Simulation summary

## Zr2ON2 [P1], H_i center
HSE results
(−1/+1) charge transition level above the VBM: 2.08 eV
(−1/+1) charge transition level below the CBM: 0.57 eV